crystal, symmetry, system, theory, result
MnPdP, "P-62m, no. 189", "two-up, one-down spin sequence", DFT-r2SCAN, D(E) averaged from about 0.2 eV below to about 0.2 eV above E_F 0.499 states/eV per atom; spin polarization near E_F 11.32 %; largest on-site spin moment 3.922 Bohr magnetons
Cd2InVAs4, "I-4, no. 82", +1.5% (001) biaxial strain, DFT-r2SCAN, "D(E) averaged from about 0.2 eV below to about 0.2 eV above E_F 0.083 states/eV per atom; E_strained − E_unstrained 2.184 meV atom⁻¹; average in-plane normal stress (+ tensile, − compressive) 0.882 GPa"
Sn2TiSe6, "P-31m, no. 162", -, SCAN+rVV10, D(E) averaged from about 0.2 eV below to about 0.2 eV above E_F 0.192 states/eV per atom
ZnAu2Ga, "P6_3/mmc, no. 194", -, WC, D(E) averaged from about 0.2 eV below to about 0.2 eV above E_F 0.192 states/eV per atom